A (010)-oriented surface of CoGa₂ [Fddd] (8.7 Å slab) was studied in HSE, where its electron work function equals 4.60 eV.
A thin film exposing the (001) face of ZrTiSn (approximately 8 Å thick, indexed in the ordered unit cell, with Ga on the outermost Sn sites) was studied in HSE (remark: doubtful: this k-mesh is coarse for a metal), where its electron work function equals 3.47 eV.
A (001)-oriented surface of CoAsTe [P2₁3] (8.9 Å slab) was studied in DFT-LDA, where its electron work function equals 4.85 eV.
Within HSE, a thin film exposing the (112̄0) face of Fe₃CoNi (~7 Å thick) (remark: not the ground state) is found to have an electron work function of 4.00 eV.
A (001)-oriented surface of YSc₂Te₄ [C2/m] (12.8 Å slab) was studied in GGA-PBEsol, where its electron work function equals 4.77 eV.
A (110) film of MnFe2PdNi2 (about 7 Å thick (on the ordered crystal's own axes), with Pt for the outermost Mn) was studied in GGA-PBEsol, where its electron work function equals 4.85 eV.
Within DFT-LDA, a 2D form of CuBr₂ (copper(II) bromide) [C2/m] (3-layer-thick film) is found to have an electron work function of 6.24 eV.
Within AM05, a (101)-oriented surface of Nb₂Pd [I4/mcm] (9.9 Å slab) is found to have an electron work function of 3.81 eV.